Calculated properties

DFT-PBEsol predicts that diffusion of Ta-site Mn via Ta vacancies in bcc Ta (path: the lowest for long-range travel) (remark: it may have changed its form; this method missed its lab check) has a migration barrier at -2% biaxial strain in the (110) plane in the most favourable orientation of 1.630 eV.